According to HSE06, a Hᵢ center in Ge (germanium) (at the measured lattice, charge 0, spin 1/2, about D3d symmetry, nucleus: Ge with 4 Ge at 2.45 Å, 6.95 Å from the atom with the most spin, mean of 6 alike) (remark: this charge is never the stable one; probably depends on the cell's size; the isotropic part lacks core polarization) has an a_iso(⁷³Ge) of -3.32 MHz and a ⁷³Ge axial hyperfine parameter b (defined by A∥ = a + 2b) of -0.04 MHz.